Computed values

* InAl3P4 [P-43m], In-site Pd (PdIn), an ordered alloy, with the pure elements as reservoirs: r2SCAN with HSE06 band edges (remark: not checked against measurements) formation energy for EF in the middle of the band gap 2.06 eV, favored charge state for the Fermi level at the gap center -1 e
* GaAl3P4 [P-43m], Al-site Sc (ScAl), an ordered alloy, with the pure elements as reservoirs: r2SCAN with HSE06 band edges (remark: not checked against measurements) formation energy for EF in the middle of the band gap -0.21 eV, favored charge state for the Fermi level at the gap center 0.00 e
* Ge4SeS3 [P-1], S-site Si (SiS), an ordered alloy, on the 2i site with 3 Ge neighbours at a mean 2.44 Å, with the pure elements as reservoirs: r2SCAN+rVV10 with HSE06 band edges (remark: not checked against measurements) formation energy for EF in the middle of the band gap 2.37 eV, favored charge state for the Fermi level at the gap center -2 e